Simulation summary

With harmonic transition-state theory on r2SCAN+rVV10//rev-vdW-DF2, we obtain for CH3CH2NCH2(ads) → CH2CH2NCH2(ads) + H(ads) on Al-terminated Ni2Al3(10-11) (remark: the same calculation in rev-vdW-DF2 missed its lab check on barriers) a log10 k_fwd (s⁻¹) at 200 °C of -4.1, a log10 k_fwd (s⁻¹) at 300 °C of -1.2, a log10 k_fwd (s⁻¹) at 400 °C of 0.8, a log10 of the site-normalized backward rate constant in s⁻¹ at unit coverages, 300 °C of -1.3 and a base-10 logarithm of the reactive sticking coefficient at 300 °C of 0.0.
With optB86b-vdW on r2SCAN geometries, we obtain for Li diffusing interstitially in Ti (P6_3/mmc, no. 194) (remark: the same calculation in r2SCAN missed its lab check; a lower path may be missing) an E_saddle,max − E_sub of 2.01 eV.
With HSE06 hybrid DFT, we obtain for Y incorporated on the Hf sublattice paired with Lu incorporated on the Hf sublattice (Y_Hf–Lu_Hf) in monoclinic HfO2 (P2_1/c, no. 14) (charge -1, spin 1/2, about C1 symmetry, nucleus: Lu with 7 O at 2.16 to 2.29 Å, part of the defect, 2.24 Å from the atom with the most spin) (remark: this charge is never the stable one; the isotropic part lacks core polarization) a smallest-magnitude principal ¹⁷⁵Lu hyperfine value of -29.0 MHz, a principal ¹⁷⁵Lu hyperfine value (middle in size) of -32.0 MHz and a principal ¹⁷⁵Lu hyperfine value (largest in size) of -34.1 MHz.
Calculations on diffusion of the pair of substitutional Cl and a vacancy on Si sites along the (101) twin boundary in MnP-type NiSi with r2SCAN meta-GGA (remark: not checked against measurements) yield a segregation energy relative to the same defect in bulk NiSi (negative = favourable) of -0.93 eV.
With HSE06 hybrid DFT, we obtain for Ti incorporated on the B sublattice (Ti_B) in cubic BAs (M_tot = 0 μ_B at q = +1, M_tot = 1 μ_B at q = 0, metastable state at q = 0) (remark: it has rearranged away from the named sites; such barriers missed their lab check, and real ones can be far lower) a Marcus hole-capture barrier, q = 0 of 0.57 eV.
Calculations on CF3C(O)CO* → CF3CO* + CO* on Ir(100) with r2SCAN+rVV10//rev-vdW-DF2 (remark: the same calculation in rev-vdW-DF2 missed its lab check) yield a transition-state energy relative to the adsorbed reactant of 0.19 eV.
Calculations on Mg incorporated on the Ga sublattice paired with Cd incorporated on the Ga sublattice (Mg_Ga–Cd_Ga) in GaN (charge -1, spin 1/2, about Cs symmetry, nucleus: N with 3 Ga at 1.91 to 1.92 Å and 1 Mg at 2.05 Å, 3.11 Å from the atom with the most spin) with HSE06 hybrid DFT yield a l = 1 component of the spin population in the atom's PAW sphere of 0.037 electrons.
With RPBE//r2SCAN+rVV10, we obtain for the reaction Zn* + PEt3(g) → Zn(PEt3)* at a top Zn atom (originally bonded to 4 Cl) on delta-ZnCl2 (100) (cell area 1.82 nm²) (remark: not checked against measurements) a ΔE_rxn for the ligand-uptake step of -0.13 eV.
Calculations on amorphous TaB2 with one Ta atom replaced by La (averaged over sites) with r2SCAN meta-GGA (remark: a learned potential made the glass) yield a Bader partial charge of lanthanum of 1.24 e, a QTAIM atomic volume of La of 16.4 Å³, a La magnetic moment of 0 μ_B and a nearest-neighbor distance of La of 2.45 Å.
Calculations on the band of the symmetric C-H stretch of CH3 bonded to O (2 modes per cell) at the reacting site after the step O-Hf(OMe)3* + H2O → O-Hf(OH)(OMe)2* + MeOH (earlier: Hf(OMe)4 monomer binds at O-H and loses OMe as MeOH) on α-cristobalite SiO2(101) surface with 4.9 single silanol groups per nm² (simulation cell of 1.6 nm²) with DFT (PBEsol) (remark: the product may have lower forms) yield a mean bond distance of the stretching bonds of 1.106 Å.
With LAK ΔSCF on r2SCAN geometries, we obtain for an O atom (neighbours Ga at 1.86 Å (which has 5 O), Ga at 1.91 Å (5 O), Zn at 2.03 Å (4 O); 2.8 Å from the defect) at an O vacancy holding one H (charge +1; as H on metal; the missing O was bonded to 1 In, 1 Ga and 1 Zn; nearest metals In at 1.7 Å, Zn at 2.1 Å, Ga at 2.4 Å, In at 3.2 Å and In at 3.4 Å) in In-Ga-Zn oxide (amorphous, 2:3:1 metal atomic ratio) (remark: not checked against measurements; a learned potential made the glass; includes a lasting rearrangement of the glass; without the cell's charged background, about 0.2 eV higher per unit of positive charge) an O 1s BE shift vs. mean O BE of the defect-free film of -0.08 eV.
Calculations on a short-circuited W(110)/Hf0.5Zr0.5O2(001)/W(110) capacitor with a polar Pca2_1 film (8 cation planes thick, ordered alloy, bcc W strained to fit the film, single domain, polarization counted from cubic fluorite, with Ge in place of all the outermost cations at its top interface, polarized toward the top interface, planes counted from the interface that the polarization points away from) with r2SCAN+rVV10 (remark: not checked against measurements; an interface reacted) yield a g(E_F) for cation layer 7 of 0.015 per eV per cation and a g(E_F) for cation layer 8 of 0.079 per eV per cation.
With DFT (PBEsol), we obtain for a free-standing 1.1 nm thick (110) film of Ni (Fm-3m) (9 atomic layers) an electronic density of states at the Fermi energy, N(E_F) of 1.87 states/(eV atom).
With DFT (PBEsol), we obtain for He diffusing interstitially in wurtzite BeO (path: the lowest for long-range travel along one line, charge 0) (remark: not checked against measurements) a diffusion barrier of 1.75 eV, a migration volume ΔV_m = ∂E_m/∂P of 2.2 Å³, a ∂E_m/∂ε_biax in the (001) plane, tensile strain positive of -153 meV/% and a strain sensitivity of the diffusion (migration) barrier, ∂E_m/∂ε, uniaxial stress along [100], tension positive of -57 meV/%.
With r2SCAN+rVV10 with HSE06 band edges, we obtain for P incorporated on the Se sublattice (P_Se) in Ge4SeS3 (P-1, no. 2) (alloy with an ordered atomic arrangement) (remark: may be too deep; only probably shallow; this method missed its lab check) a (0/-1) acceptor level above the valence band of 0.04 eV and a (0/-1) acceptor level below the conduction band of 1.57 eV.
Calculations on one H atom on free-standing graphene with a trivacancy (where the atom lands) with r2SCAN+rVV10 yield a distance to the membrane center plane of 0.01 Å, an AIM atomic charge q(H) of 0.04 e, a local magnetic moment of H (PAW sphere) of 0.00 μ_B, a distance from the guest H to the nearest C atom in the sheet of 1.08 Å, a maximum atomic displacement Δr_max within the membrane of 0.06 Å and a magnetic moment from the integrated net spin density of 0.00 μ_B.